Crystal & Symmetry & Case & Theory & Remark & Result \\
\hline
non-crystalline In-Zn oxide of metal composition In:Zn = 1:3 & - & O atom (of a hydroxyl; neighbours Zn at 1.94 Å (which has 4 O), In at 2.07 Å (6 O); H at 1.001 Å; 1.0 Å from the defect) at interstitial H (charge +1; as a hydroxyl; nearest metals Zn at 2.4 Å, Zn at 2.5 Å, In at 2.6 Å, In at 2.9 Å and Zn at 2.9 Å) & HSE06 on r2SCAN geometries & such values missed their lab check; a learned potential made the glass; includes a lasting rearrangement of the glass & ¹⁷O quadrupolar coupling constant C_Q -4.95 MHz; asymmetry η$_{Q}$ of the quadrupole coupling tensor 0.86 \\
a single H adatom on Al(110) & - & - & PBEsol & the same calculation in r2SCAN+rVV10 missed its lab check on barriers & ΔE$_{hop}$, easy direction 0.212 eV; hopping diffusion barrier along the second easiest direction 0.289 eV \\
SiO$_{2}$ (amorphous, 4.1 surface OH per nm²) & - & C atom (bonded to H, O and 2 C; one of 4 alike) of intact adsorbed Hf(OiPr)4, coverage 0.34 per nm² & r2SCAN ΔSCF on r2SCAN+rVV10 geometries & its lab check passed, but had no case like this; one small patch, and a learned potential made the glass; the surface is metastable, as it has a lower form; at best metastable, as a reacted form is lower & binding energy E$_{b}$ of the carbon 1s level with respect to the vacuum level of the surface without adsorbates (calibrated to one measured line) 291.55 eV \\
amorphous SiOₓ with x = 1.75 (modelled as Si40O70) & - & reaction Si-Si + H2 → Si-H + H-Si of one molecule with one Si-Si bond, at one 2.33 Å bond picked for a low transition state and as typical, with the attacked Si bonded to 3 O and 1 Si, and the leaving Si to 2 O and 2 Si at angles of 103°, 113° and 114° to the bond & rev-vdW-DF2 on r2SCAN+rVV10 geometries & the same calculation in r2SCAN+rVV10 missed its lab check on reaction energies; the glass is a bond-switching model & reaction energy relative to the gas-phase molecule and the pristine glass (negative = exothermic) 0.62 eV \\
splitting of Al(CH$_{3}$)$_{2}$Cl* into Al(CH$_{3}$)Cl* and CH$_{3}$* on the aluminum-terminated (110) face of Al$_{3}$Ta already carrying 15.1 adsorbed fluorine atoms per square nanometer & - & 1.4 nm² cell & optB88-vdW//rev-vdW-DF2 & the same calculation in rev-vdW-DF2 missed its lab check on clean surfaces' barriers; the surface itself rearranges; the layer rearranges into a lower form than its reference; the layer has a lower arrangement that the search missed; the saddle has no imaginary mode on a rigid slab; counts from the reactant's rearranged layer; the search may have missed a lower arrangement of the layer; may include a further rebuilding of the surface & activation barrier relative to the adsorbed reactant 2.07 eV \\
aqueous conversion of [NbO(C2H3O2)(OH)2(H2O)2] (distorted octahedral, singlet, ligand bound by 1 carboxyl O) to [NbO(C2H3O2)(OH)2(H2O)] (octahedral, singlet, ligand bound by 2 carboxyl O) & - & balanced by liquid water; ligand, in any protonation state: acetate & LC-ωPBE-D3(BJ)/SMD//B3LYP-D4 with no outer waters & not checked against measurements & Gibbs energy change under standard-state conditions at 25 °C -7.3 kJ/mol \\
P–O scission by HF(aq) in PO(OH)$_{2}$-OSi(OH)$_{3}$ (PSG cluster model) & - & 3 further explicit waters, etchant at 1 mol/L, an alternative to the lowest path found, associative path & ωB97M-V/C-PCM//B3LYP-D4 & this method missed its lab check & Gibbs free energy barrier at 25 °C (largest rise from the reactants or any preceding minimum) 129.3 kJ/mol \\
bare InP(110) & - & etch step *PH2 + *PH → *P + PH3(g) (PH3 forming from PH2 and a neighbouring PH; once the site has reacted with 3 HF), 1.47 nm² cell & HSE06-D3(BJ)//r2SCAN+rVV10 & not checked against measurements; a higher saddle may lie on the way; the initial surface may have a lower form; the reference surface relaxed to a lower form; the saddle covers only a later part of the step & activation barrier 1.24 eV \\
rutile SnO$_{2}$ & P4$_{2}$/mnm, #136 & substitutional gallium impurity at the tin site adjacent to a substitutional antimony impurity at the tin site (Ga$_\text{Sn}$–Sb$_\text{Sn}$), in its lowest form at each charge & r2SCAN & not checked against measurements & V$_{rel}$ (q = 0) -7.5 Å³; strain derivative of the formation energy in charge state 0 under tensile biaxial strain in the (001) plane 87 meV/%; strain derivative of the defect formation energy under uniaxial tension along [100], charge state 0 17 meV/% \\
SiO$_{2}$/Si$_{3}$N$_{4}$ interface & - & N atom (bonded to 3 Si at 1.85 to 1.87 Å and 1 Se at 1.93 Å; bonded to the added Se; 3.4 Å into the amorphous Si3N4 from the interface) at an N dangling bond (backed by two Si) with Se in place of the N (charge +2; 5.3 Å into the amorphous Si3N4 from the interface) in a stack & HSE06 ΔSCF & atoms' shifts narrowly missed their lab check; one small model of the interface & defect-induced shift in the N 1s binding energy of the same atom 2.41 eV \\
amorphous mixed oxide of indium, gallium and zinc in the atomic proportions 1:3:6 & - & Ga atom (with a share of the trapped electrons; neighbours O at 1.88, 1.91 and 1.92 Å; nearest metal Zn at 2.56 Å; 1.56 Å from the defect) at an O vacancy (charge 0; the missing O was bonded to 1 Ga and 3 Zn; nearest metals Zn at 1.4 Å, Ga at 1.6 Å, Zn at 2.4 Å, Zn at 2.6 Å and Zn at 3.3 Å) & HSE06 on r2SCAN geometries & such values missed their lab check; a learned potential made the glass; includes a lasting rearrangement of the glass & ⁷¹Ga QCC (C_Q) -20.0 MHz; asymmetry η$_{Q}$ of the quadrupole coupling tensor 0.27 \\
cubic rocksalt (B1) GaN with magnesium and tin substituting 8.33% and 8.33% of the cations, respectively & - & stress-free, one quasi-random Ga40Mg4Sn4N48 cell & PBEsol & not checked against measurements & a-axis length 4.266 Å \\
β-Si3N4(0001) with 6.0 NH2 and 6.0 NH per nm² & - & etch step (*N)2(*NH)Hf(NH2) + HF(g) → (*N)2(*NH)HfF + NH3(g) (HF replacing NH2; Hf in place of the reacting Si atom; the site also has a dative bond to *NH), 1.50 nm² cell & r2SCAN+rVV10 & not checked against measurements & net energy change from isolated reactants to isolated products -1.38 eV; final-state energy relative to the separated reactants (products still adsorbed) -1.85 eV; E$_{des}$ of the gaseous product 0.46 eV \\
monoclinic HfO$_{2}$ & - & substitutional silicon impurity at the hafnium site adjacent to a substitutional tungsten impurity at the hafnium site (Si$_\text{Hf}$–W$_\text{Hf}$), charge -1, spin 1/2, about C1 symmetry, nucleus: O with 1 Si at 1.70 Å and 2 Hf at 2.13 Å, 5.72 Å from the atom with the most spin & HSE06 & may be spin-contaminated & isotropic hyperfine parameter a for ¹⁷O 32.1 MHz; ¹⁷O anisotropic HFCC A$_{aniso}$ (A∥ = A$_{iso}$ + 2A_aniso) 7.75 MHz; C$_{Q}$(¹⁷O) 2.65 MHz; asymmetry of the EFG tensor 0.78; Voronoi atomic spin population ρ -0.046 electrons; s contribution to the site's PAW-sphere spin magnetisation -0.004 electrons \\
Si–Si bond cleavage in the silicon cluster model SiH$_{2}$(OH)-SiH$_{3}$ by OH⁻ in the presence of N(CH$_{3}$)$_{4}$⁺ in aqueous solution & - & 3 further explicit waters, etchant at 1 mol/L, its parts already together, associative path & ωB97M-V/SMD//B3LYP-D4 & this method missed its lab check & in vacuo electronic energy contribution to the free energy of activation at 25 °C 34.6 kJ/mol; continuum solvation contribution to the Gibbs energy of activation at 25 °C 11.2 kJ/mol; zero-point component ΔE$_{ZPE}$ of the Gibbs activation energy at 25 °C 0.9 kJ/mol; ΔH‡_thermal (25 °C, excl. ZPE) -4.8 kJ/mol; entropic contribution (−TΔS‡) to the Gibbs free energy of activation at 25 °C 11.3 kJ/mol \\
the reaction HF* → F* + H* on Si-terminated tetragonal WSi2(112) precovered with 16.9 F per nm² & - & 1.24 nm² cell & optB88-vdW//rev-vdW-DF2 & the same calculation in rev-vdW-DF2 missed its lab check on clean surfaces' barriers; the layer has a lower arrangement that the search missed; the surface itself rearranges; may include a further rebuilding of the surface & E$_{TS}$ relative to the gas-phase reactant 0.73 eV; coverage-induced shift of the transition-state energy from its clean-surface value, both relative to the gas phase 0.63 eV \\
diamond (C) & - & tin-vacancy complex (Sn$_\text{C}$–V$_\text{C}$), net spin 1 μB at charge +1 and 2 μB at charge 0 & DD-r2SCAN + one-dimensional multiphonon theory with HSE06 coupling & from an extrapolated curve; other routes probably dominate; such values missed their lab check badly, and real capture can be far faster & hole-capture cross section of the 0 charge state at 300 K, direct multiphonon process 2.7e-19 cm² \\
amorphous mixed oxide of indium, gallium and zinc in the atomic proportions 1:1:2 & - & O atom (bonded to 2 Ga and 1 Zn; 3.29 Å from the defect) at an O vacancy (charge +2; the missing O was bonded to 1 In, 1 Ga and 1 Zn; nearest metals In at 2.2 Å, Ga at 2.3 Å, Zn at 2.4 Å, Zn at 3.2 Å and Zn at 3.3 Å) & LAK on r2SCAN geometries & such values missed their lab check; a learned potential made the glass & ¹⁷O quadrupolar coupling constant C_Q 2.85 MHz \\
beta-Ga$_{2}$O$_{3}$ & C2/m, #12 & substitutional gold impurity at the gallium site (Au$_\text{Ga}$), on the Ga site with 6 O neighbours at a mean 2.00 Å, net spin 1 μB at charge +1 and 0 μB at charge 0 & r2SCAN & such values missed their lab check & E(q = +1, R$_{eq}$ of q = 0) − E(q = +1, R$_{eq}$ of q = +1) 0.98 eV; electron–phonon coupling strength (Huang–Rhys factor) in charge state +1, from the geometry of charge state 0 23; 1D effective phonon energy ħΩ, charge +1, +1/0 CCD 36 meV; E(q = 0, R$_{eq}$ of q = +1) − E(q = 0, R$_{eq}$ of q = 0) 1.10 eV; electron–phonon coupling strength (Huang–Rhys factor) in charge state 0, from the geometry of charge state +1 28; 1D effective phonon energy ħΩ, charge 0, +1/0 CCD 33 meV \\
amorphous mixed oxide of indium, gallium and zinc in the atomic proportions 3:1:1 & - & O atom (bonded to 4 In at 2.05 to 2.22 Å), defect-free, quenched sample 7 & r2SCAN with semicore states & such values missed their lab check; a learned potential made the glass & ¹⁷O quadrupolar coupling constant C_Q -2.43 MHz \\
amorphous In-Ga-Zn oxide (In:Ga:Zn = 1:3:2) & - & O atom (bonded to 1 Ga and 3 Zn at 1.89 to 2.00 Å), defect-free, quenched sample 8 & LAK on r2SCAN geometries & such values missed their lab check; a learned potential made the glass & ¹⁷O quadrupolar coupling constant C_Q 1.49 MHz \\
zinc-blende GaSb & F-43m & interstitial Mn & DD-RSH-CAM & - & minimum Mn–Ga interatomic distance in charge state +2 2.75 Å; minimum Mn–Ga interatomic distance in charge state +1 2.66 Å; minimum Mn–Ga interatomic distance in charge state 0 2.66 Å \\
Ruddlesden-Popper phase Sr$_{5}$Ti$_{4}$O$_{13}$ with 1 K-for-Sr and 1 Ta-for-Ti substitutions per 2 formula units & - & lowest arrangement found, stress-free, space group C2, the ideal Ruddlesden-Popper cell's axes a ≤ b, single domain at 0 K and fixed strain & PBEsol & the same calculation in r2SCAN+rVV10 missed its lab check; the cell is polar, so this may be a frozen ferroelectric's response & orientationally averaged static dielectric constant 187; total (electronic + ionic) dielectric constant along a 259; ε$_{b}$(0) 272; total (ionic + electronic) dielectric constant in the c direction 30.5 \\
reaction HCHO* → HCO* + H* on Mo(110) with 1.1 toluene per nm² preadsorbed & - & 1.75 nm² cell & r2SCAN+rVV10//rev-vdW-DF2 & the same calculation in rev-vdW-DF2 missed its lab check on clean surfaces' barriers & activation barrier relative to the adsorbed reactant 0.42 eV; E$_{a}$,rev (from separately adsorbed products) 0.94 eV \\
Si dangling bond (backed by three O) with added H near the interface of SiO2 on Si(001) under 1.5% biaxial compression & - & 3.3 Å into the amorphous SiO2 from interface 2 & HISS & one site in one model; shallow levels aren't counted; a lower structure may be missing & stable charge q for E$_{V}$ ≤ E$_{F}$ ≤ E$_{C}$ of Si 0.00 e \\
the reactant complex of the gas-phase protolysis Ta(OH)2I3 + H2O → Ta(OH)3I2 + HI & - & singlet & ωB97X-D3(BJ) & - & Ta–I distance (bond broken in the reaction) 2.72 Å; MBO of the Ta–I bond that breaks in the reaction 1.00; H–O distance (bond broken in the reaction) 0.97 Å; MBO of the H–O bond that breaks in the reaction 0.94; distance between the Ta and O atoms that become bonded in the reaction 2.32 Å; MBO(Ta–O) for the bond formed during the reaction 0.37 \\
amorphous mixed oxide of indium, gallium and zinc in the atomic proportions 5:1:3 & - & Zn atom (neighbours O at 1.97, 2.04, 2.07 and 2.16 Å; H at 1.73 Å; nearest metal In at 2.99 Å; 1.52 Å from the defect) at an O vacancy holding one H (charge -1; as H on metal; the missing O was bonded to 1 In, 1 Ga and 1 Zn; nearest metals Zn at 1.5 Å, In at 2.1 Å, Ga at 2.5 Å, Zn at 3.3 Å and Zn at 3.4 Å) & HSE06 on r2SCAN geometries & such values missed their lab check; a learned potential made the glass; it may ionize in a larger cell; metals trap two of the electrons, and in HSE06 such forms are almost never as stable as charge +1 & ⁶⁷Zn quadrupolar coupling constant C_Q 16.4 MHz; asymmetry η$_{Q}$ of the quadrupole coupling tensor 0.35 \\
bare Ge(100), with buckled dimers (p(2×2)) & - & N atom (in NH; bonded to H, and to 2 Ge of the surface) of reacted NH (inserted into a surface Ge-Ge bond), coverage 0.78 per nm² & PBEsol ΔSCF on r2SCAN+rVV10 geometries & other products may be lower & binding energy E$_{b}$ of the nitrogen 1s level with respect to the vacuum level of the surface without adsorbates (calibrated to one measured line) 401.96 eV \\
H$_{2}$PO$_{4}$⁻-mediated Sn–O bond scission in the SnO$_{2}$ model cluster Sn(OH)$_{3}$-OSn(OH)$_{3}$ in water & - & 3 further explicit waters, etchant at 1 mol/L, a path on which the metal first binds the new group & ωB97M-V/C-PCM//B3LYP-D4 & this method missed its lab check; includes the metal's uptake of water; the metal may hold too few waters; forms with a further bridge, which can be much lower, were left out & Gibbs free energy of association of the separated reactants into the reactant complex at 25 °C -106.7 kJ/mol; relative Gibbs energy of TS1 (Sn-O formation, 25 °C, separated reactants taken as zero) -95.1 kJ/mol; Gibbs free energy of the intermediate (bond intact, new non-water ligand on the metal) relative to the separated reactants at 25 °C -138.9 kJ/mol; Gibbs free energy change from the separated reactants to the product complex at 25 °C -113.3 kJ/mol \\
amorphous ZrSiO4 & - & one N2 molecule, at one cell's bottleneck, in a ring of 5 Zr, 4 Si and 9 O atoms, centred 1.87 Å from the nearest atom of the undisturbed glass, closest contact N to O 2.45 Å & transition-state theory on r2SCAN+rVV10 & not checked against measurements; a learned potential made the glass; bonds of the glass change; uncertain by an order of magnitude or more; a real film may be far more permeable & log10 permeability coefficient (mol m⁻¹ s⁻¹ Pa⁻¹) for that cell at 25 °C, dilute gas -38.0; log10 permeability coefficient (mol m⁻¹ s⁻¹ Pa⁻¹) for that cell at 200 °C, dilute gas -29.5; log10 permeability coefficient (mol m⁻¹ s⁻¹ Pa⁻¹) for that cell at 400 °C, dilute gas -25.2; log10 permeability coefficient (mol m⁻¹ s⁻¹ Pa⁻¹) for that cell at 900 °C, dilute gas -20.7 \\
fluorinated anatase TiO2(101), with 5.2 terminal F and 5.2 bridging F per nm², after adsorbing 1.7 HF per nm² & - & removal of one surface atom as H2O(g), 1.16 nm² cell & RPBE//r2SCAN+rVV10 & not checked against measurements; a rebuilt layer, which a real surface needn't reach; an upper bound & E$_{rem}$, lowest value among the sites found, any ligands sourced from the surface 0.50 eV \\
oxygen-vacancy–nitrogen complex near the interface of SiO$_{2}$-capped GaN(1$\bar{1}$00) & - & 0.7 Å into the amorphous SiO2 from interface 1 & HSE06 & one site in one model; the defect moves or rebonds away from this site; this method missed its lab check & A$_{iso}$(14N) of the atom with the highest spin population, q = +2 49.0 MHz \\